DFT results

epsilon-InSe (ε = +2.4% along [0001], all other strain components zero) was studied in r2SCAN+D3(BJ), where its elastic strain energy equals 1.396 meV/atom and its uniaxial stress (tension positive) equals 0.588 GPa.